Simulation summary

Formula  Space group  Case  Theory  Remark  A<sub>iso</sub>(⁵⁷Fe) [MHz]  Axial component T of the ⁵⁷Fe hyperfine tensor (A∥ = a<sub>iso</sub> + 2T) [MHz]
diamond cubic silicon  Fd-3m  Al<sub>Si</sub>-Fe<sub>i</sub> complex, charge +1, spin 2, about Cs symmetry, nucleus: Fe with 1 Al at 2.45 Å and 9 Si at 2.47 to 2.90 Å, part of the defect and with the most spin  DD-PBE0 on HSE06 geometries  transition-metal guests' couplings missed their lab check; the orbital term is left out, and may be large  -10.9  -1.81
disilicon dinitride oxide  Cmc2<sub>1</sub>  Fe<sub>Si</sub> center, charge -1, spin 5/2, about C1 symmetry, nucleus: Fe with 1 O at 1.82 Å and 3 N at 1.89 to 1.91 Å, part of the defect and with the most spin  PBEsol on HSE06 geometries  transition-metal guests' couplings missed their lab check; the orbital term is left out, and may be large  -12.6  -0.19
m-hafnium oxide  -  Fe<sub>i</sub> center, charge +1, spin 3/2, about Ci symmetry, nucleus: Fe with 4 O at 2.01 to 2.04 Å and 2 Hf at 2.48 Å, part of the defect and with the most spin  HSE06  transition-metal guests' couplings missed their lab check; the orbital term is left out, and may be large  -20.8  -8.51
beta-Si3N4  P63/m  interstitial Fe, charge -2, spin 1, about Cs symmetry, nucleus: Fe with 4 Si at 2.29 to 2.42 Å and 3 N at 2.37 to 2.45 Å, part of the defect and with the most spin  DD-PBE0 on HSE06 geometries  transition-metal guests' couplings missed their lab check; the orbital term is left out, and may be large  23.4  2.02